Task: estimate the HSE result for Mg$_\text{Si}$ in diamond cubic elemental silicon (space group Fd$\bar{3}$m) (charge -1, spin 1/2, about C3v symmetry, nucleus: Si with 4 Si at 2.35 to 2.36 Å, 3.65 Å from the atom with the most spin, mean of 3 alike) (remark: the isotropic part lacks core polarization).
Answer: ²⁹Si principal hyperfine coupling constant (smallest in magnitude) -16.0 MHz, ²⁹Si principal hyperfine coupling constant (intermediate in magnitude) -16.8 MHz and ²⁹Si principal hyperfine coupling constant of largest magnitude -31.2 MHz